{"formula": "HfSi8TiZr2", "sg": "Amm2, no. 38", "case": "neutral Hf-on-Zr antisite defect (HfZr), 36-site supercell", "xc": "DFT (r2SCAN)", "density of states within about 0.4 eV of the Fermi level [states/eV per atom]": 0.254}
{"formula": "Pd3V2", "sg": "I4/mmm, no. 139", "case": "substitutional Co on the Pd site (Co_Pd) (next to 4 Pd and 8 V), sublattice concentration 1/15", "xc": "hybrid DFT (HSE06)", "density of states within about 0.4 eV of the Fermi level [states/eV per atom]": 0.623}
{"formula": "Au2PtZn", "sg": "P4mm, no. 99", "case": "substitutional Al on the Zn site (AlZn), dopant: Al, 12.5%", "xc": "DFT (PBEsol)", "density of states within about 0.4 eV of the Fermi level [states/eV per atom]": 0.309}
{"formula": "Ag7Au2", "sg": "C2/m, no. 12", "xc": "hybrid DFT (HSE06)", "density of states within about 0.4 eV of the Fermi level [states/eV per atom]": 0.217}